First-principles data

## bismuth solute at the Σ3[1-10](112) symmetrical tilt grain boundary in body-centered cubic molybdenum, most stable site, solute coverage of 1 atom per 0.73 nm²
r2SCAN meta-GGA results
shortest Bi–Mo interatomic distance involving the solute: 2.82 Å
Bader charge of the Bi solute: -0.39 e
Voronoi volume VV of solute Bi: 17.5 Å³